1. aqueous cleavage of the Si-O bond of Si(OH)3-OH by HF with acetic acid, 3 more waters included explicitly, 1 mol dm⁻³ etchant with its components already associated, proceeds associatively: ωB97M-V/SMD//B3LYP-D4 (remark: this method missed its lab check) electronic energy of TS3 (Si-O bond cleavage) relative to the separated reactants -43.0 kJ mol⁻¹, electronic energy ΔE of the product complex referenced to the free reactants -70.2 kJ mol⁻¹
2. neutral Te atom interacting with a neutral Ta atom in vacuum, screened-to-unscreened ratio of the internuclear potential, for the lowest state found: scalar-relativistic r2SCAN (remark: not checked against measurements) ratio of the interatomic potential to the unscreened nuclear Coulomb repulsion at 0.9 Å 0.00755, ratio of the interatomic potential to the unscreened nuclear Coulomb repulsion at 1 Å 0.00536